- bare Ge(100), with buckled dimers (p(2×2)), N atom (bonded to 2 C and Ti; one of 2 alike) of intact adsorbed Ti(NMe2)4, coverage 0.78 per nm²: r²SCAN+rVV10 bonded N–C distance 1.45 angstrom, bonded N–Ti distance 1.93 angstrom, Δz above the uppermost heavy atom of the adsorbate-free surface 3.6 angstrom